crystal  space group  case  theory  remark  result
Ca2LuSbO6  R-3  (11-20) surface, 5.7 Å film  PBEsol+D3  doubtful: it includes the strain energy of another functional's geometry  surface energy 1.47 J/m²
Mg-Ag-Sn compound MgAg8Sn2  C2/m  (001) facet, 12.7-Å-thick slab  DFT (PBEsol)  -  surface energy 0.88 J/m²
magnesium aluminum selenide MgAl2Se4  P-42m  point defect Al_Mg^0, 28-atom supercell, elemental reference states  DFT (PBEsol)  -  formation energy 2.15 eV
scandium nickel phosphide ScNi2P2  I4/mmm  -  r2SCAN meta-GGA  -  electronic density of states near the Fermi level (within about 0.4 eV) 0.323 states/eV per atom
Ga3Al5As8  Pm  Cd substituting for Al (site 2 of 5), 1 in 10  r2SCAN meta-GGA  -  energy of substitution 1.71 eV
Yb-Pd-Pt compound Yb2Pd5Pt  I4/mmm  -  r2SCAN meta-GGA  -  bulk modulus B 137 GPa
ordered Zr2Ge0.5Si0.5  P4/mcc  point defect Kr_i^0, 24-site supercell  DFT (PBEsol)  -  electronic density of states near the Fermi level (within about 0.4 eV) 0.551 states/eV per atom
magnesium titanium tantalum oxide MgTiTa2O8  C2  point defect V_Ta^0 (6-fold site), 24-site supercell  DFT-LDA  -  total spin magnetic moment of the cell 5.001 Bohr magnetons; max. atomic spin moment ms 0.882 Bohr magnetons
ruthenium iridium oxide RuIrO4  Cmmm  point defect O_i^0, 24-site supercell  OFR2  -  electronic density of states near the Fermi level (within about 0.4 eV) 0.524 states/eV per atom
Mg-Y compound Mg2Y  I4_1/amd  -  DFT (PBEsol)  -  bulk modulus B 40 GPa
barium gold oxide BaAuO2  P6_3/mmc  point defect N_O, substitution level 1/16  DFT (PBEsol)  -  electronic density of states near the Fermi level (within about 0.4 eV) 1.062 states/eV per atom
calcium palladium germanide CaPd4Ge2  P4_2/mnm  point defect Li_Pd, substitution level 1/16  HSE06 hybrid DFT  -  electronic density of states near the Fermi level (within about 0.4 eV) 0.365 states/eV per atom
Ta5Nb2Co6  R-3m  (10-11) surface, 8.4 Å film  r2SCAN meta-GGA  -  mean nearest-neighbour distance 2.494 Å; film thickness (nucleus to nucleus) 7.609 Å; shortest interatomic distance d_min 2.368 Å
RhSb3Se4S4  C2/m  -  LAK  doubtful: it includes the strain energy of another functional's geometry  heat of formation -0.22 eV per atom
Mg-Pt-In compound Mg5Pt6In  Immm  -  DFT (PBEsol)  -  elastic-constant Debye temperature TD 317.1 K
WC-type NbN  -  point defect Lu_Nb, substitution level 1/18  r2SCAN meta-GGA  -  lattice parameter a 2.967 Å; c lattice constant 2.876 Å; mean dopant-site bond length (CN = 6) 2.302 Å; atomic volume change ΔΩ/Ω0 0.918 %